First-principles data

According to B2GP-PLYP-D3(BJ)//ωB97X-D3(BJ), gaseous LaI2(OH) (name: hydroxodiiodolanthanum) (remark: not checked against measurements; probably a little low, as the bonds to iodine come out too short) has a vertical EA of 1.15 eV and a VDE (anion) of 1.30 eV.
According to B3LYP-D4/C-PCM with 12 explicit outer waters, the [Ca(C₄H₄O₆)(H₂O)₅] species in an aqueous medium (dodecahedral, singlet, ligand bound by 2 alcohol OH and 1 carboxyl O, protonated at coordinated alcohol O ×2; ligand, in any protonation state: L-tartrate) has a mean bond length from Ca to the ligand's alcohol OH of 2.500 Å, an average bond distance between Ca and the carboxyl O of the ligand of 2.468 Å, a mean calcium–oxygen distance for inner-sphere water ligands of 2.486 Å, a number of solute–outer water hydrogen bonds with the solute as donor of 10 and a count of accepted hydrogen bonds from outer-sphere water of 8.